First-principles data

formula, space group, system, method, remark, result
tetragonal Nb2 Pt1 Ti1, #131, "Hf_Ti, substitution level 1/8", DFT (r2SCAN), -, DOS near EF (about ±0.4 eV) 0.802 states/eV per atom
trigonal magnesium orthogermanate, #164, -, DFT (r2SCAN), -, average electron effective mass 0.40 mₑ
tetragonal C1 Hf2 N2 Nb1, #107, "Ta_Hf (next to 4 C and 2 N), substitution level 1/10", SCAN, -, DOS near EF (about ±0.4 eV) 0.294 states/eV per atom
cubic Al1 F6 Fr2 Tl1, #225, "(110) face, 6.4 Å thick film", HISS, -, E_vac − E_VBM 7.93 eV
BaCa2Sn, Cmcm, "(001) surface, 13.5 Å film", DFT (r2SCAN), -, average nearest-neighbour interatomic distance 3.377 Å; distance between the top and bottom atomic planes of the slab 12.53 Å; minimum distance between any two atoms 3.191 Å
Al3PAsSb, P1, "neutral P vacancy (site 1 of 2), 48-atom cell, from the pure elements", DFT (PBEsol), -, E_f 3.89 eV
orthorhombic Co2 Rb2 Rh1 S4, #69, "(110) face, 4.9 Å thick film", DFT (r2SCAN), -, E_vac − E_VBM 3.02 eV
cubic F6 Li1 Sc1 Tl2, #225, "V_Tl×, simulation box of 40 atoms", hybrid DFT (HSE06), doubtful, total spin moment ms of the cell 1 μB
Li2CaGe, Fm-3m, "(110) surface, 9.3 Å film", r2SCAN+D3(BJ)-ATM, -, DOS near EF (about ±0.2 eV) 0.039 states/eV per atom
Be1 Sb2 Sn1, -, "film, in (110) orientation,, approximately 11 Å thick, indexed in the ordered unit cell, with As on the outermost Sb sites", DFT (PBEsol), -, work function φ 4.70 eV
hexagonal N4 Ta3 V1, #187, -, DFT (PBEsol), -, softest optical mode frequency at q = 0 (negative if unstable) 106.5 cm-1
RbLiCl2, Cmcm, "S substituting for Cl (4-fold site), 1 in 24", r2SCAN+rVV10, -, total spin moment ms of the cell 1 μB; highest spin moment of any atom 0.655 μB